Simulation summary

compound; symmetry; functional; elastic constant C44 [GPa]; Voigt-Reuss-Hill Poisson ratio ν_VRH; longitudinal sound velocity vl (polycrystalline) [km s⁻¹]; vt (polycrystal) [km s⁻¹]; θD from elastic constants [K]
Zn5S2SeTe2; I-4m2; MACE-MPA-0 (machine-learned potential); 30.61; 0.313; 4.063; 2.122; 243.0
Hf2CuGa2; P4/mbm; PET-OMAD-S (machine-learned potential); 103.8; 0.224; 4.540; 2.707; 348.5
SrTe; P63/mmc; DFT (PBEsol); 25.58; 0.258; 3.583; 2.046; 203.7
Sc6MnAs2; P-62m; PET-OMat-S (machine-learned potential); 57.10; 0.255; 5.385; 3.088; 375.9
ZrIrPtZn; No. 119; PET-OMAD-S (machine-learned potential); 87.19; 0.339; 4.496; 2.221; 297.2
TaPt4; No. 87; PET-MAD-S 1.6 (machine-learned potential); 115.1; 0.315; 4.018; 2.089; 278.2
CdSnBi2; No. 122; PET-OMAD-S (machine-learned potential); 15.03; 0.359; 2.647; 1.242; 124.4
Sc5RhAu4; P4/mmm; PET-OMat-S (machine-learned potential); 49.23; 0.358; 3.999; 1.882; 235.9